Simulation summary

Calculations on thermal ALD of Mo5Si3 on Si-terminated Mo5Si3(110) from Mo(CO)6, then SiH2I2 (doses: 10 Pa for 2 s then 100 Pa for 10 s, with 5 s purges) with a mean-field microkinetic model on RPBE//rev-vdW-DF2 (worse than guessing on published processes) (remark: this model missed its lab check; growth from the precursor alone may be false; the model has no sink for the precursor's carbon, so any that stays limits growth; some by-products' volatility is assumed; no growth of Mo5Si3; that may be false, as this functional puts deposition too far uphill) yield a net number of Mo atoms deposited per unit area per cycle at 100 °C of 0.00 atoms/nm², a net number of Si atoms deposited per unit area per cycle at 100 °C of 0.00 atoms/nm², a net number of Mo atoms deposited per unit area per cycle at 200 °C of 0.00 atoms/nm², a net number of Si atoms deposited per unit area per cycle at 200 °C of 0.00 atoms/nm², a net number of Mo atoms deposited per unit area per cycle at 300 °C of 0.00 atoms/nm² and a net number of Si atoms deposited per unit area per cycle at 300 °C of 0.00 atoms/nm².

Calculations on thermal ALD of Mo on Mo(111) from Mo(CO)6, then O3 (doses: 10 Pa for 2 s then 100 Pa for 10 s, with 5 s purges) with a mean-field microkinetic model on r²SCAN+rVV10//rev-vdW-DF2 (worse than guessing on published processes) (remark: this model missed its lab check; the model has no sink for the precursor's carbon, so any that stays limits growth; saturation is unsure, as dense layers rebuild the surface; unlimited, CVD-like growth from an endless supply of gas, with solid C favoured; the precursor alone deposits more if its residues can form a compound) yield a net number of Mo atoms deposited per unit area per cycle at 200 °C of 92 atoms/nm², a net number of Mo atoms deposited per unit area per cycle at 300 °C of 12000 atoms/nm² and a net number of Mo atoms deposited per unit area per cycle at 400 °C of 4700 atoms/nm².

Calculations on thermal MoOCl4/SiCl4/H2 ALD of MoSi2 on tetragonal MoSi2(110) with Mo/Si termination (doses: 10 Pa for 2 s then 100 Pa for 10 s then 100 Pa for 10 s, with 5 s purges) with a mean-field microkinetic model on RPBE//rev-vdW-DF2 (worse than guessing on published processes) (remark: this model missed its lab check; no growth of MoSi2; that may be false, as this functional puts deposition too far uphill) yield a net number of Mo atoms deposited per unit area per cycle at 100 °C of 0.00 atoms/nm², a net number of Si atoms deposited per unit area per cycle at 100 °C of 0.00 atoms/nm², a net number of Mo atoms deposited per unit area per cycle at 200 °C of 0.00 atoms/nm² and a net number of Si atoms deposited per unit area per cycle at 200 °C of 0.00 atoms/nm².

Calculations on thermal ALD of Mo2N on Mo/N-terminated β-Mo2N(001) from MoO2Br2, then (CH3)2NNH2 (doses: 10 Pa for 2 s then 100 Pa for 10 s, with 5 s purges) with a mean-field microkinetic model on RPBE//rev-vdW-DF2 (worse than guessing on published processes) (remark: this model missed its lab check; the model lacks some of a nitride's states, so a lack of growth may be false; saturation is unsure, as dense layers rebuild the surface; no growth of Mo2N; that may be false, as this functional puts deposition too far uphill) yield a net number of Mo atoms deposited per unit area per cycle at 400 °C of -0.034 atoms/nm² and a net number of N atoms deposited per unit area per cycle at 400 °C of -0.016 atoms/nm².